Computed values

1. rhombohedral ordered AlP0.2Sb0.8 (R3m): DD-r2SCANH theoretical widest band gap in the vicinity of the Fermi level 1.142 eV, theoretical electronic gap between occupied and empty levels 1.142 eV
2. TiSnPt2Se8, nanosheet: HSE03 theoretical widest band gap in the vicinity of the Fermi level 1.078 eV, theoretical electronic gap between occupied and empty levels 1.078 eV
3. orthorhombic Ag3AsSe4 (Pmn2_1): HSE06 hybrid DFT theoretical widest band gap in the vicinity of the Fermi level 0.822 eV, theoretical electronic gap between occupied and empty levels 0.767 eV
4. monoclinic ordered GaP0.75As0.25 (Pm): HSE06 hybrid DFT theoretical widest band gap in the vicinity of the Fermi level 1.190 eV, theoretical electronic gap between occupied and empty levels 1.190 eV; vs measured: GaP0.75As0.25 (alloy, F-43m): band gap = 2.12 eV (300 K, indirect, single-crystal epitaxial film, optical measurement)
5. InGaSSe, Mg substituting for Ga in a sheet, 1 in 9: DFT (PBEsol) (remark: doubtful) theoretical widest band gap in the vicinity of the Fermi level 0.883 eV
6. GeSi4O10 (Cm), S substituting for O (site 3 of 7), 1 in 20: TASK theoretical widest band gap in the vicinity of the Fermi level 6.340 eV, theoretical electronic gap between occupied and empty levels 6.340 eV
7. K2NiF4-type dicalcium silicate: M06-2X theoretical widest band gap in the vicinity of the Fermi level 9.103 eV, theoretical electronic gap between occupied and empty levels 9.103 eV
8. orthorhombic ordered In0.25Ga0.25Al0.5P (P222_1), zinc replacing gallium, 1/4 substitution: HSE06 hybrid DFT theoretical widest band gap in the vicinity of the Fermi level 1.833 eV, theoretical electronic gap between occupied and empty levels 0.000 eV, largest on-site spin moment 0.120 μ_B
9. rhombohedral Ba4NiO6 (R-3c), neutral oxygen vacancy, supercell size: 44 atoms: HSE06 hybrid DFT theoretical widest band gap in the vicinity of the Fermi level 2.550 eV, theoretical electronic gap between occupied and empty levels 2.550 eV, net magnetic moment of the simulation cell (spin only) 2 μ_B, largest on-site spin moment 0.894 μ_B
10. monoclinic ordered Hf0.2Zr0.8Se2 (C2/m), neutral selenium vacancy (site 1 of 5), supercell size: 30 atoms: HSE06+D3(BJ) theoretical widest band gap in the vicinity of the Fermi level 0.763 eV, theoretical electronic gap between occupied and empty levels 0.000 eV
11. tetragonal Fr2MgH4 (I4/mmm): r2SCANh theoretical widest band gap in the vicinity of the Fermi level 3.833 eV, theoretical electronic gap between occupied and empty levels 3.833 eV
12. tetragonal ordered LiIn0.5Ga0.5Se2 (I-4): DFT (PBEsol) theoretical widest band gap in the vicinity of the Fermi level 1.846 eV, theoretical electronic gap between occupied and empty levels 1.846 eV
13. tetragonal BiAlO3 (P4mm), titanium replacing aluminum, 1/8 substitution: HSE06 hybrid DFT theoretical widest band gap in the vicinity of the Fermi level 2.353 eV, theoretical electronic gap between occupied and empty levels 0.384 eV, net magnetic moment of the simulation cell (spin only) 1 μ_B, largest on-site spin moment 0.836 μ_B
14. tetragonal RbK2TeH (P4/mmm), cesium replacing rubidium, Cs doping level: 25%: HSE06 hybrid DFT theoretical widest band gap in the vicinity of the Fermi level 3.357 eV, theoretical electronic gap between occupied and empty levels 3.357 eV
15. triclinic BaSnNb2O8 (P-1), neutral oxygen vacancy (site 1 of 3), supercell size: 36 atoms: RS-DDH theoretical widest band gap in the vicinity of the Fermi level 5.120 eV, theoretical electronic gap between occupied and empty levels 5.120 eV
16. orthorhombic BaPbTi2O6 (Amm2), neutral oxygen vacancy (site 2 of 4), supercell size: 30 atoms: r2SCANh theoretical widest band gap in the vicinity of the Fermi level 1.961 eV, theoretical electronic gap between occupied and empty levels 0.952 eV